DFT results

formula	space group	functional	result
Ta2Ru5B2As	P4/mbm	r2SCAN	electric field gradient V_zz at Ta 22.9 ×10²¹ V/m²; η_Q(Ta) 0.84; magnitude of C_Q(Ta) 1753 MHz; Ta NQR frequency ν_NQR (highest line) 347 MHz; electric field gradient V_zz at B -0.26 ×10²¹ V/m²; η_Q(B) 0.40
SrNi4Si6	I-42m	r2SCAN	Fermi-level DOS projected onto Sr 4d orbitals (per eV per Sr atom) 0.27; Fermi-level DOS projected onto Ni 3d orbitals (per eV per Ni atom) 0.33; Fermi-level DOS projected onto Si 3p orbitals (per eV per Si atom) 0.27